First-principles data

With r2SCAN+rVV10//rev-vdW-DF2, we obtain for the reaction RuH2* → RuH* + H* on Ru(0001) (remark: the same calculation in rev-vdW-DF2 missed its lab check) an intrinsic activation energy of the surface step, from the adsorbed reactant of 0.12 eV.
Calculations on the N-H pair (N_i–H_i) in 4H-SiC (4H polytype, charge +1, spin 1/2, about Cs symmetry, nucleus: Si with 4 C at 1.84 to 1.88 Å, 2.65 Å from the atom with the most spin, mean of 2 alike) with HSE (remark: the isotropic part lacks core polarization) yield a ²⁹Si principal hyperfine coupling constant (smallest in magnitude) of -30.6 MHz, a ²⁹Si principal hyperfine coupling constant (intermediate in magnitude) of -31.5 MHz and a largest-magnitude principal value of the ²⁹Si hyperfine tensor of -70.4 MHz.
With HSE06 on r2SCAN geometries, we obtain for an In atom (bonded to 6 O at 2.06 to 2.34 Å) in a-InGaZnO (In:Ga:Zn = 2:1:3) (quenched structure 1, no defects) (remark: such values missed their lab check, which had only other elements; a learned potential made the glass) an indium-115 quadrupolar coupling C_Q of -164 MHz.
With r2SCAN+rVV10//rev-vdW-DF2, we obtain for the reaction Si(CH3)(OC(CF3)(CHC(CF3)(O)))* → hfac* + SiCH3* on Cu(111) (hfac: hexafluoroacetylacetonate) (remark: not checked against measurements) a reaction energy at infinite separation of the adsorbed species of 0.62 eV.
With r2SCAN + SOC, we obtain for FeB-type YNi in Pnma (r2SCAN structure, axes b < c < a) an a-axis ρ₀λ figure of merit in the constant-mean-free-path approximation of 14.0 ×10⁻¹⁶ Ω m², a product of bulk resistivity and electron mean free path for current along b, with constant mean free path of 11.9 ×10⁻¹⁶ Ω m², a c-axis ρ₀λ figure of merit in the constant-mean-free-path approximation of 26.0 ×10⁻¹⁶ Ω m² and a ρ×λ figure of merit (constant mean free path, from the isotropic average of the conductivity tensor) of 15.5 ×10⁻¹⁶ Ω m².
With a collision-limit estimate on PBE0-D3(BJ), we obtain for the gas-phase reaction AuMe(PH3) → AuMe + PH3 (remark: not checked against measurements) a log10 k_∞ (s⁻¹), upper bound, 200 °C of 0.7, a log10 k_∞ (s⁻¹), upper bound, 300 °C of 3.5 and a log10 k_∞ (s⁻¹), upper bound, 400 °C of 5.5.
Calculations on an In atom (bonded to 5 O at 2.03 to 2.26 Å) in amorphous InGaZnO4 of low density (5.53 g/cm³) (defect-free, quenched sample 7) with HSE06 on r2SCAN geometries (remark: such values missed their lab check, which had only other elements; a learned potential made the glass) yield an indium-115 quadrupolar coupling C_Q of -378 MHz.
Calculations on the reaction cyclo[C(CHCH3)CHCHCHCH]* → cyclo[C(CHCH3)CCHCHCH]* + H* on Ni/Si-terminated NiSi(111) with rev-vdW-DF2 (remark: not checked against measurements) yield a reaction energy at infinite separation of the adsorbed species of -0.25 eV.